First-principles data

formula & system & method & remark & result \\
\hline
clean mixed-dimer GaP(001)-(2×4) surface & reaction Zn(CH3)2(g) → ZnCH3* + CH3* (dissociative adsorption; ZnCH3 goes to the P atom and CH3 to the Ga atom) at the two atoms of one dimer (bare Ga and bare P), 2.36 nm² cell & rev-vdW-DF2//r2SCAN+rVV10 & not checked against measurements & adsorption energy before reaction (negative if bound) -0.42 eV; reaction energy (from the separated reactants to the product) -1.22 eV \\
P-4m2 Si$_3$Ge doped with 1.5×10²¹ cm⁻³ As (4.17% of the Si sites) & ordered alloy, periodic array of neutral dopants, site beside 2 Si and 2 Ge, at the undoped r2SCAN lattice, site symmetry mm2, no spin-orbit coupling & TASK on r2SCAN geometries & the same calculation in HSE06 missed its lab check; another form is close in energy, and other methods may prefer it; the sampled k-points may miss some valleys & Fermi level above the valence band edge 1.322 eV; optical effective mass of the electrons 0.474 m_e; unscreened plasma energy 2.09 eV \\